{"compound": "β-Si3N4(10-10) carrying NH2 at 4.5 per nm² and NH at 4.5 per nm², with 0.8 NH2 per nm² converted to F", "system": "reaction NH2(surface) + HF(g) → F(surface) + NH3(g), 1.32 nm² supercell", "method": "RPBE//r2SCAN+rVV10", "remark": "not checked against measurements", "mean ΔE_rxn from zero up to this coverage [eV]": -1.20}
{"compound": "rutile SnO2(110) hydroxylated with 4.7 terminal + 4.7 bridging OH nm⁻², with 9.3 OH nm⁻² exchanged for Br", "system": "reaction OH(surface) + HBr(g) → Br(surface) + H2O(g), 1.29 nm² supercell", "method": "RPBE//r2SCAN+rVV10", "remark": "not checked against measurements; sensitive to the slab's thickness", "mean ΔE_rxn from zero up to this coverage [eV]": 0.27, "average reaction energy from 7.0 per nm² to this coverage [eV]": 1.04}
{"compound": "4H-SiC(11-20) with 3.7 F per nm² adsorbed onto the initially bare surface", "system": "reaction 1/2 F2(g) → F(surface), 1.07 nm² supercell", "method": "RPBE//r2SCAN+rVV10", "remark": "r2SCAN+rVV10 missed its lab check on metals", "mean ΔE_rxn from zero up to this coverage [eV]": -4.11, "average reaction energy from 1.9 per nm² to this coverage [eV]": -4.10}
{"compound": "HBr-dosed m-HfO2(-111), initially clean, at an uptake of 6.9 HBr nm⁻²", "system": "reaction HBr(g) → HBr(surface, split or whole), 1.31 nm² supercell", "method": "rev-vdW-DF2//r2SCAN+rVV10", "remark": "not checked against measurements; a rebuilt layer, which a real surface needn't reach", "average reaction energy from 5.3 per nm² to this coverage [eV]": -0.37}
{"compound": "AlN(0001) at 3 F per 4 top-layer Al, in which 2.0 N atoms per nm² have each been replaced by 3 F", "system": "reaction N(surface) + 3/2 F2(g) → 3 F(surface) + 1/2 N2(g), 1.00 nm² supercell", "method": "r2SCAN+rVV10", "remark": "not checked against measurements; a rebuilt layer, which a real surface needn't reach; the polar slab has an unscreened field", "mean ΔE_rxn from zero up to this coverage [eV]": -12.15}
{"compound": "initially clean Rh(111) after adsorption of 1.3 Cl atoms per nm²", "system": "reaction 1/2 Cl2(g) → Cl(surface), 0.75 nm² supercell", "method": "r2SCAN+rVV10", "remark": "this method missed its lab check; its electronic state is in doubt; r2SCAN+rVV10's magnetism here may be an artefact", "mean ΔE_rxn from zero up to this coverage [eV]": -2.44}
{"compound": "initially clean Ir(100) after adsorption of 27.2 O atoms per nm²", "system": "reaction H2O(g) → O(surface) + H2(g), 1.18 nm² supercell", "method": "RPBE//r2SCAN+rVV10", "remark": "r2SCAN+rVV10 missed its lab check; a rebuilt layer, which a real surface needn't reach", "mean ΔE_rxn from zero up to this coverage [eV]": 1.50}
{"compound": "H-terminated Ge(111) (one H per top Ge) with 7.2 O per nm² adsorbed", "system": "reaction H2O(g) → O(surface) + H2(g), 1.25 nm² supercell", "method": "rev-vdW-DF2//r2SCAN+rVV10", "remark": "r2SCAN+rVV10 missed its lab check on metals", "mean ΔE_rxn from zero up to this coverage [eV]": -0.11}
{"compound": "H-covered GaN(10-10) at a coverage of 2.0 H atoms/nm², starting from the clean surface", "system": "reaction 1/2 H2(g) → H(surface), 0.99 nm² supercell", "method": "RPA@PBEsol//r2SCAN+rVV10", "remark": "not checked against measurements", "mean ΔE_rxn from zero up to this coverage [eV]": -0.87}
{"compound": "initially clean Au(100) after adsorption of 23.8 F atoms per nm²", "system": "reaction F(g) → F(surface), 1.34 nm² supercell", "method": "rev-vdW-DF2//r2SCAN+rVV10", "remark": "r2SCAN+rVV10 missed its lab check; a rebuilt layer, which a real surface needn't reach", "mean ΔE_rxn from zero up to this coverage [eV]": -2.75}
{"compound": "clean rutile GeO2(110) surface after O → 2 Cl exchange at 3.7 O sites per nm²", "system": "reaction O(surface) + Cl2(g) → 2 Cl(surface) + 1/2 O2(g), 1.07 nm² supercell", "method": "r2SCAN+rVV10", "remark": "not checked against measurements; sensitive to the slab's thickness", "mean ΔE_rxn from zero up to this coverage [eV]": -0.25}
{"compound": "initially bare tetragonal SrTiO3(001), TiO2-ended, after replacing 0.8 O per nm² by 2 F each", "system": "reaction O(surface) + 2 HF(g) → 2 F(surface) + H2O(g), 1.21 nm² cell", "method": "rev-vdW-DF2//r2SCAN+rVV10", "remark": "not checked against measurements", "mean ΔE_rxn from zero up to this coverage [eV]": -2.35}
{"compound": "F-covered ZrN(100) at a coverage of 9.5 F atoms/nm², starting from the clean surface", "system": "reaction 1/2 F2(g) → F(surface), 0.84 nm² supercell", "method": "RPBE//r2SCAN+rVV10", "remark": "not checked against measurements; a rebuilt layer, which a real surface needn't reach; its electronic state is in doubt", "mean ΔE_rxn from zero up to this coverage [eV]": -4.39, "average reaction energy from 7.2 per nm² to this coverage [eV]": -4.25}
{"compound": "fluorinated anatase TiO2(001) with 4.7 terminal F/nm², after 2:1 F-for-O substitution at 1.6 O/nm²", "system": "reaction O(surface) + F2(g) → 2 F(surface) + 1/2 O2(g), 1.28 nm² supercell", "method": "HSE06//r2SCAN+rVV10", "remark": "not checked against measurements; a rebuilt layer, which a real surface needn't reach", "mean ΔE_rxn from zero up to this coverage [eV]": -4.33}
{"compound": "OH-terminated amorphous InGaZnO4 (restructured, HCl uptake of 5.2 molecules nm⁻²)", "system": "reaction HCl(g) → HCl(surface, split or whole), 1.16 nm² supercell", "method": "HSE06//r2SCAN+rVV10", "remark": "not checked against measurements; a rebuilt layer, which a real surface needn't reach; one patch of a glass that a learned potential made", "mean ΔE_rxn from zero up to this coverage [eV]": -1.34, "average reaction energy from 3.4 per nm² to this coverage [eV]": -1.27}
{"compound": "F-covered GaAs(110) at a coverage of 13.3 F atoms/nm², starting from the clean surface", "system": "reaction F(g) → F(surface), 1.35 nm² supercell", "method": "HSE06//r2SCAN+rVV10", "remark": "r2SCAN+rVV10 missed its lab check on metals; a rebuilt layer, which a real surface needn't reach", "mean ΔE_rxn from zero up to this coverage [eV]": -4.12}
{"compound": "bare TaN(100) in the cubic structure following oxygen adsorption, 10.4 × 10¹⁴ cm⁻² O added", "system": "reaction H2O(g) → O(surface) + H2(g), 0.77 nm² supercell", "method": "r2SCAN+rVV10", "remark": "not checked against measurements; a lower structure may exist; a rebuilt layer, which a real surface needn't reach; r2SCAN+rVV10's magnetism here may be an artefact; the slab may be too thin; the starting surface has a lower form", "mean ΔE_rxn from zero up to this coverage [eV]": -2.07}
{"compound": "HCl adsorbed on clean Si(100)-p(2×2) with tilted dimers, 6.8 molecules nm⁻²", "system": "reaction HCl(g) → HCl(surface, split or whole), 1.18 nm² supercell", "method": "RPBE//r2SCAN+rVV10", "remark": "r2SCAN+rVV10 missed its lab check on metals; a rebuilt layer, which a real surface needn't reach", "average reaction energy from 5.1 per nm² to this coverage [eV]": -0.42}
{"compound": "diamond(111), with one H on each top C atom, after adsorbing 4.6 H per nm²", "system": "reaction H(g) → H(surface), 0.88 nm² supercell", "method": "HSE06//r2SCAN+rVV10", "remark": "r2SCAN+rVV10 missed its lab check on metals; a rebuilt layer, which a real surface needn't reach", "mean ΔE_rxn from zero up to this coverage [eV]": -1.43}
{"compound": "H-covered NbN(100) at a coverage of 5.2 H atoms/nm², starting from the clean surface", "system": "reaction H(g) → H(surface), 0.78 nm² supercell", "method": "RPBE//r2SCAN+rVV10", "remark": "not checked against measurements; a rebuilt layer, which a real surface needn't reach", "mean ΔE_rxn from zero up to this coverage [eV]": -2.21}
{"compound": "initially clean Mo(100) after adsorption of 2.5 Br atoms per nm²", "system": "reaction HBr(g) → Br(surface) + 1/2 H2(g), 0.79 nm² supercell", "method": "rev-vdW-DF2//r2SCAN+rVV10", "remark": "r2SCAN+rVV10 missed its lab check; r2SCAN+rVV10's magnetism here may be an artefact", "mean ΔE_rxn from zero up to this coverage [eV]": -2.60}
{"compound": "initially clean Pd(111) after adsorption of 5.1 Br atoms per nm²", "system": "reaction Br(g) → Br(surface), 0.79 nm² supercell", "method": "RPBE//r2SCAN+rVV10", "remark": "r2SCAN+rVV10 missed its lab check; its electronic state is in doubt; r2SCAN+rVV10's magnetism here may be an artefact", "mean ΔE_rxn from zero up to this coverage [eV]": -2.33}
{"compound": "initially clean Ag(111) after adsorption of 3.5 F atoms per nm²", "system": "reaction 1/2 F2(g) → F(surface), 0.86 nm² supercell", "method": "rev-vdW-DF2//r2SCAN+rVV10", "remark": "r2SCAN+rVV10 missed its lab check", "mean ΔE_rxn from zero up to this coverage [eV]": -2.53, "average reaction energy from 1.2 per nm² to this coverage [eV]": -2.52}
{"compound": "initially clean Nb(110) after adsorption of 26.1 O atoms per nm²", "system": "reaction O(g) → O(surface), 0.92 nm² supercell", "method": "r2SCAN+rVV10", "remark": "this method missed its lab check; a rebuilt layer, which a real surface needn't reach", "mean ΔE_rxn from zero up to this coverage [eV]": -7.51}
{"compound": "initially clean W(110) after adsorption of 10.6 N atoms per nm²", "system": "reaction NH3(g) → N(surface) + 3/2 H2(g), 0.85 nm² supercell", "method": "rev-vdW-DF2//r2SCAN+rVV10", "remark": "r2SCAN+rVV10 missed its lab check; a rebuilt layer, which a real surface needn't reach", "mean ΔE_rxn from zero up to this coverage [eV]": -0.79}
{"compound": "F-covered HfN(100) at a coverage of 4.9 F atoms/nm², starting from the clean surface", "system": "reaction 1/2 F2(g) → F(surface), 0.81 nm² supercell", "method": "rev-vdW-DF2//r2SCAN+rVV10", "remark": "not checked against measurements; r2SCAN+rVV10's magnetism here may be an artefact", "mean ΔE_rxn from zero up to this coverage [eV]": -5.10, "average reaction energy from 2.5 per nm² to this coverage [eV]": -5.07}
{"compound": "rearranged fluorinated h-La2O3(0001) (with F) with 5.0 nm⁻² of O each swapped for 2 F", "system": "reaction O(surface) + F2(g) → 2 F(surface) + 1/2 O2(g), 1.20 nm² supercell", "method": "HSE06//r2SCAN+rVV10", "remark": "not checked against measurements", "mean ΔE_rxn from zero up to this coverage [eV]": -5.40}
{"compound": "rearranged bare C54-TiSi2(001) carrying 5.1 adsorbed F per nm²", "system": "reaction 1/2 F2(g) → F(surface), 1.57 nm² supercell", "method": "RPBE//r2SCAN+rVV10", "remark": "not checked against measurements; a rebuilt layer, which a real surface needn't reach", "mean ΔE_rxn from zero up to this coverage [eV]": -4.18, "average reaction energy from 3.8 per nm² to this coverage [eV]": -4.12}
{"compound": "hydroxyl-terminated monoclinic-phase ZrO2(001) carrying 7.5 bridging OH groups per nm², after 7.5 OH groups per nm² were each replaced by one Cl", "system": "reaction OH(surface) + HCl(g) → Cl(surface) + H2O(g), 1.07 nm² supercell", "method": "RPBE//r2SCAN+rVV10", "remark": "not checked against measurements", "mean ΔE_rxn from zero up to this coverage [eV]": 0.22, "average reaction energy from 5.6 per nm² to this coverage [eV]": 0.54}
{"compound": "hydroxylated MgO(111) (13.1 bridging OH/nm²) after OH → F exchange at 6.6 sites per nm²", "system": "reaction OH(surface) + HF(g) → F(surface) + H2O(g), 0.92 nm² supercell", "method": "HSE06//r2SCAN+rVV10", "remark": "not checked against measurements", "mean ΔE_rxn from zero up to this coverage [eV]": -0.86, "average reaction energy from 3.3 per nm² to this coverage [eV]": -0.79}